DFT results

Calculations on one Re atom on free-standing monolayer 1T-PtSe2 with two Se vacancies, one in each face and as close as they can be with RPBE on r2SCAN+rVV10 geometries (remark: the same calculation in r2SCAN+rVV10 missed its lab check; may not be converged) yield a penetration transition-state energy vs. free atom of -3.56 eV. With HSE06+rVV10 on r2SCAN+rVV10 geometries, we obtain for one Y atom on free-standing monolayer 1H-MoTe2 with O in place of one Te of the upper face (remark: the same calculation in r2SCAN+rVV10 missed its lab check) a penetration transition-state energy vs. free atom of -1.81 eV and a transition-state energy for passing through the sheet, relative to an adatom on the pristine sheet of 0.20 eV. With HSE06+rVV10 on r2SCAN+rVV10 geometries, we obtain for isolated Nb atom on defective free-standing ML 1T-TiS$_{2}$ (one V_S, upper S sublayer) (remark: the same calculation in r2SCAN+rVV10 missed its lab check) a penetration transition-state energy vs. free atom of -3.99 eV and a transition-state energy for passing through the sheet, relative to an adatom on the pristine sheet of 1.42 eV. With HSE06-D3(BJ) on r2SCAN+rVV10 geometries, we obtain for a free-standing graphene sheet with one Si atom on it and a V$_{6}$ pore (one missing hexagon) whose 6 edge atoms are replaced by O (remark: r2SCAN+rVV10 missed the one such barrier measured; bonds of the sheet break open; partly strain, at r2SCAN+rVV10's lattice constant) an energy of the membrane-crossing transition state relative to the separated atom and sheet of 0.13 eV and an energy relative to an adatom on the pristine sheet, at the transition state for passing through of 0.66 eV.